Calculated properties

the gas-phase reaction CoI(CO)4 → Co(CO)4 + I
functional: ωB97M(2)//PBE0-D3(BJ)
remark: far from the other functionals
bond dissociation enthalpy (BDE) at 298 K: 194.2 kJ mol⁻¹

the gas-phase reaction VCl4 → VCl3 + Cl
functional: PBE0-D3(BJ)
bond dissociation enthalpy (BDE) at 298 K: 293.9 kJ mol⁻¹
ΔS(298 K, 1 bar) for the reaction: 143 J/(mol K)